According to r²SCAN, F substituting for O (2-fold site) in Rb3NaRu2O8 (P-3m1) (1 in 24) has a total spin magnetic moment of the cell of 11 Bohr magnetons and a largest local magnetic moment (spin contribution) of 1.103 Bohr magnetons.
At the HSEsol level, Co substituting for Pt in Rh7Pt (Fm-3m) (1 in 4) (remark: doubtful) shows a total spin magnetic moment of the cell of 1.293 Bohr magnetons.
At the PBEsol level, a neutral Ag-on-Co antisite in Ti4CoAg (P4/mmm) (24-atom cell) (remark: doubtful) shows a total spin magnetic moment of the cell of 0.693 Bohr magnetons.
According to mBJ, a neutral B self-interstitial in magnesium boronitride (Mg₃BN₃) (P6₃/m, hexagonal) (periodic cell with 28 atoms) has a total spin magnetic moment of the cell of 1 Bohr magnetons and a largest local magnetic moment (spin contribution) of 0.351 Bohr magnetons.
According to rVV10, a neutral Mn antisite on the vanadium site in MnV₂Br₆ (C2/m, monoclinic) (periodic cell with 27 atoms) (remark: not the ground state) has a total spin magnetic moment of the cell of 35 Bohr magnetons and a largest local magnetic moment (spin contribution) of 4.536 Bohr magnetons.
According to MS1, Ge replacing P in lacroixite (AlNaPO₄F) (substituted fraction x = 1/4) has a total spin magnetic moment of the cell of 1 Bohr magnetons and a largest local magnetic moment (spin contribution) of 0.366 Bohr magnetons.
According to r²SCAN, N replacing O (site 3 of 4) in Ti₂ScYO₇ (C2, monoclinic) (4.76% N doping) has a total spin magnetic moment of the cell of 1 Bohr magnetons and a largest local magnetic moment (spin contribution) of 0.566 Bohr magnetons.
At the r²SCAN level, Na replacing Ca in RhAgCaH₆ (F4̄3m, cubic) (substituted fraction x = 1/8) (remark: doubtful: the moment doesn't fit the electron count, so bands are partly filled on this k-mesh) shows a total spin magnetic moment of the cell of 0.786 Bohr magnetons and a largest local magnetic moment (spin contribution) of 0.041 Bohr magnetons.